Calculated properties

Compound; Symmetry; System; Functional; Remark; Result
Zn2Sn2SbAs3; C2; -; r²SCAN+rVV10; -; "rms displacement along one axis at 0 K (Zn) 0.049 Å; rms displacement along one axis at 0 K (Sn) 0.039 Å; rms displacement along one axis at 0 K (Sb) 0.039 Å; rms displacement along one axis at 0 K (As) 0.042 Å"
Y₂C; Cmcm; -; DFT (r2SCAN); -; "field gradient Vzz (C) 0.92 ×10²¹ V/m²; field gradient's asymmetry (C) 0.52"
CrVI₆; C2/c; -; r²SCAN+SOC; -; "orbital moments (spins along b, V) -0.006 μB; orbital moments (spins along [103], Cr) 0.057 μB; orbital moments (spins along [103], V) -0.010 μB"
La₂NiIrGe₄; Amm2; -; DFT (r2SCAN); -; "field gradient Vzz (Ir) -4.57 ×10²¹ V/m²; field gradient's asymmetry (Ir) 0.83"
MgAu₂; Cmcm; -; DFT (r2SCAN); -; "quadrupole coupling size (Au) 137 MHz; highest NQR line (Au) 68.8 MHz"
tetragonal rutile SnO₂; -; Znᵢ center, in the growth that favours it most; r²SCAN with HSE06 band edges; further charges may be stable; formation energy with Fermi level at valence band top (charge +1) -0.68 eV
K₂AmO₃; C2/m; -; hybrid DFT (HSE06); -; theoretical least direct gap 2.22 eV
La₂AgAu₄Zn₃; P-4m2; -; DFT (r2SCAN); -; field gradient Vzz (Ag) -0.13 ×10²¹ V/m²